Calculated properties

Calculations on the Oᵢ–S_O pair in α-quartz O₂Si in P3₂21, #154 (charge -2, atom: O with 2 Si at 1.59 to 1.74 Å, part of the defect) with HSE06 ΔSCF on r2SCAN geometries (remark: such values missed their lab check) yield an O 1s core-level shift (CLS) referenced to the ideal bulk crystal of -3.31 eV.
With r2SCAN ΔSCF on HSE06 geometries, we obtain for an O atom (bonded to 1 Al at 1.75 Å and 2 Hf at 2.01 to 2.56 Å; 3.1 Å from the defect's centre; 1.3 Å into the amorphous Al2O3 from the interface) at an O vacancy (charge 0; 0.5 Å into the amorphous Al2O3 from the interface) in a stack of amorphous HfO2 on amorphous Al2O3 (remark: atoms' shifts narrowly missed their lab check; one small model of the interface; the band offset between the layers probably has the wrong sign) a core-level shift (CLS) of O 1s from its mean binding energy inside the pristine (defect-free) amorphous HfO₂ of 0.09 eV.
With LAK ΔSCF on r2SCAN geometries, we obtain for an O atom (neighbours Ga at 1.92 Å (which has 4 O), Zn at 1.97 Å (4 O), Zn at 2.01 Å (4 O), In at 2.26 Å (6 O); 2.45 Å from the defect) at an O vacancy holding one H (charge -1; as H on metal; the missing O was bonded to 1 In and 2 Zn; nearest metals Zn at 1.2 Å, In at 1.9 Å, Zn at 2.1 Å, Ga at 3.1 Å and Zn at 3.7 Å) in low-density a-InGaZnO₄ model with ρ = 5.53 g·cm⁻³ (remark: not checked against measurements; a learned potential made the glass; metals trap two of the electrons, and in HSE06 such forms are almost never as stable as charge +1; includes a lasting rearrangement of the glass; without the cell's charged background, about 0.2 eV higher per unit of positive charge) a ΔEB(O 1s) with respect to the pristine-film O average of -0.34 eV.
With HSE06 ΔSCF, we obtain for an O atom (bonded to 2 Si at 1.61 to 1.62 Å with an angle of 159°; 3.5 Å from the defect's centre; 0.2 Å into the Si from the interface) at a Si dangling bond (backed by three O) (charge 0; spin moment 1 μB; 2.6 Å into the amorphous SiO2 from the interface) in a stack of atomistic model 2 of SiO₂ on the (001) surface of silicon (remark: atoms' shifts narrowly missed their lab check; one small model of the interface; the mean of any spin-split line; includes this model's interface dipole) a core-level shift (CLS) of O 1s from its mean binding energy inside the pristine (defect-free) amorphous SiO₂ of -1.15 eV.
Calculations on an O atom (of a hydroxyl; neighbours Zn at 1.96 Å (which has 4 O), In at 2.11 Å (6 O); H at 0.985 Å; 0.98 Å from the defect) at an O vacancy holding two H (charge +2; as one H on metal and a hydroxyl; the missing O was bonded to 2 Ga and 1 Zn; nearest metals Ga at 1.7 Å, Zn at 1.9 Å, Ga at 2.5 Å, Ga at 3.1 Å and In at 3.5 Å) in non-crystalline In–Ga–Zn oxide with [In]:[Ga]:[Zn] = 1:3:2 with LAK ΔSCF on r2SCAN geometries (remark: a learned potential made the glass; without the cell's charged background, about 0.2 eV higher per unit of positive charge) yield a ΔEB(O 1s) with respect to the pristine-film O average of 1.17 eV.
With PBEsol ΔSCF on HSE06 geometries, we obtain for an O atom (bonded to 3 Hf at 2.04 to 2.12 Å; 5.7 Å into the orthorhombic HfO2 from the interface) in a stack of interface model of orthorhombic HfO₂(100) on a-SiO₂ (remark: atoms' shifts narrowly missed their lab check; one small model of the interface) an O 1s binding energy minus its mean value inside the orthorhombic HfO₂ of -0.08 eV, an initial-state part of the O 1s shift (relative to the mean line inside the orthorhombic HfO2) of -0.07 eV and a final-state (screening) part of the O 1s shift (relative to the mean line inside the orthorhombic HfO2) of -0.01 eV.
Calculations on Si_In in bixbyite In₂O₃ (charge +1, on the In site with 6 O at 2.18 Å, atom: O with 1 Si at 1.86 Å and 3 In at 2.22 to 2.31 Å, 1.9 Å from the defect) with r2SCAN ΔSCF (remark: such values missed their lab check) yield an O 1s core-level shift (CLS) referenced to the ideal bulk crystal of 0.51 eV, an O 1s BE shift due to initial-state effects, relative to the perfect lattice of 0.36 eV and a final-state contribution to the O 1s core-level shift relative to the perfect crystal of 0.15 eV.
With HSE06 ΔSCF on r2SCAN geometries, we obtain for an O atom (neighbours Zn at 1.87 Å (which has 4 O), Ga at 1.97 Å (5 O), In at 2.13 Å (6 O), In at 2.34 Å (7 O)) in non-crystalline In–Ga–Zn oxide with [In]:[Ga]:[Zn] = 3:1:2 (no defects, quench #6) (remark: not checked against measurements; a learned potential made the glass) a ΔEB(O 1s) with respect to the pristine-film O average of 0.19 eV.
Calculations on an O atom (in CH2O; bonded to C, and to 2 Ru of the surface) of the adsorbed product of the step OMe* → H2C=O* + H* (earlier: OMe is adsorbed alone) on bare Ru(0001) (coverage 0.99 per nm²) with r2SCAN ΔSCF on r2SCAN+rVV10 geometries (remark: not checked against measurements; the product may have lower forms) yield a core-level O 1s binding-energy shift (relative to O bonded to H and C in gaseous MeOH, after adding the adsorbate-free surface's work function) of -3.46 eV, an initial-state part of the O 1s shift (relative to O bonded to H and C in gaseous MeOH, after adding the adsorbate-free surface's work function) of 1.71 eV and a final-state (screening) part of the O 1s shift (relative to O bonded to H and C in gaseous MeOH, after adding the adsorbate-free surface's work function) of -5.17 eV.
Calculations on an O atom (bonded to 2 Si at 1.64 to 1.65 Å with an angle of 133°; 2.6 Å into the amorphous SiO2 from the Si/SiO2 interface at the channel's upper face) in a stack of HfO2/SiO2 on Si(001) (model 2) with PBEsol ΔSCF on HSE06 geometries (remark: atoms' shifts narrowly missed their lab check; one small model of the interface) yield an O 1s CLS (ref. mean BE inside a-SiO₂ on the upper channel surface) of -0.21 eV, an initial-state term of the O 1s XPS chemical shift, measured from the mean peak position within the amorphous SiO₂ layer on the upper channel surface of -0.13 eV and a final-state shift ΔE_final(O 1s) from the mean line inside the a-SiO₂ on the upper channel surface of -0.08 eV.
With LAK ΔSCF on r2SCAN geometries, we obtain for an O atom (neighbours Ga at 1.95 Å (which has 4 O), Ga at 1.95 Å (3 O), Ga at 1.96 Å (5 O); 2.04 Å from the defect) at an O vacancy holding one H (charge -1; as H on metal; the missing O was bonded to 3 Ga; nearest metals Ga at 1.7 Å, Ga at 1.8 Å, Ga at 2.5 Å, Ga at 3.0 Å and Ga at 3.7 Å) in amorphous-phase Ga₂O₃ (remark: not checked against measurements; a learned potential made the glass; metals trap two of the electrons, and in HSE06 such forms are almost never as stable as charge +1; without the cell's charged background, about 0.2 eV higher per unit of positive charge) a ΔEB(O 1s) with respect to the pristine-film O average of -0.39 eV.
With HSE06 ΔSCF on r2SCAN geometries, we obtain for an O atom (of a hydroxyl; neighbours In at 2.17 Å (which has 6 O), In at 2.17 Å (5 O), In at 2.18 Å (5 O); H at 1.048 Å; 1.05 Å from the defect) at interstitial H (charge -1; as a hydroxyl; nearest metals In at 2.7 Å, In at 2.8 Å, In at 2.8 Å, In at 2.8 Å and In at 2.9 Å) in amorphous indium zinc oxide with an atomic In:Zn ratio of 5:1 (remark: a learned potential made the glass; metals trap two of the electrons, and in HSE06 such forms are almost never as stable as charge +1; includes a lasting rearrangement of the glass; without the cell's charged background, about 0.2 eV higher per unit of positive charge) a ΔEB(O 1s) with respect to the pristine-film O average of 0.78 eV.
With r2SCAN ΔSCF, we obtain for an O atom (bonded to 1 Ti at 1.87 Å and 2 Hf at 2.18 to 2.20 Å; 2.8 Å from the defect's centre; 2.1 Å into the amorphous HfO2 from the electrode's outer plane) at Cl on N's site (in the electrode's outer plane) in a stack of amorphous HfO2 between TiN(001) electrodes with 5.2 more O per nm² (remark: atoms' shifts narrowly missed their lab check; one small model of the interface; the stack has a lower, rebuilt form; includes a wider rearrangement of the stack; atoms move off their sites) an O 1s core-level shift (CLS) referenced to the same atom in the defect-free cell of 0.51 eV.
Calculations on an added O atom (bonded to 1 Si at 1.71 Å and 1 Ti at 1.78 Å with an angle of 110°; 2.0 Å into the amorphous SiO2 from the electrode's outer plane) at interstitial O (2.0 Å into the amorphous SiO2 from the electrode's outer plane) in a stack of amorphous SiO₂ sandwiched between TiN(001) electrodes with 1.7 additional O atoms/nm² with r2SCAN ΔSCF (remark: atoms' shifts narrowly missed their lab check; one small model of the interface; the shift's zero is unsure by a few tenths of an eV) yield an O 1s CLS vs. the mean BE 3–5.5 Å from the metal in defect-free a-SiO₂ of -2.84 eV.
With HSE06 ΔSCF, we obtain for an O atom (bonded to 2 Zr at 2.03 to 2.09 Å and 1 Hf at 2.12 Å; 4.1 Å into the amorphous Hf0.5Zr0.5O2 from the SiO2/Hf0.5Zr0.5O2 interface nearest the channel's upper face) in a stack of Hf0.5Zr0.5O2/SiO2 on Si(001) (remark: atoms' shifts narrowly missed their lab check; one small model of the interface; includes this model's interface dipole) an O 1s CLS (ref. mean BE inside a-SiO₂ on the upper channel surface) of -1.11 eV.
Calculations on an O atom (bonded to 2 Hf at 1.92 to 1.97 Å with an angle of 136°; 6.6 Å into the amorphous HfO2 from the interface) in a stack of a-HfO₂/ML-MoS₂ with HSE06 ΔSCF on HSE06+D3(BJ) geometries (remark: atoms' shifts narrowly missed their lab check; one small model of the interface) yield an O 1s binding energy shift relative to the average inside the amorphous HfO₂ of -0.54 eV.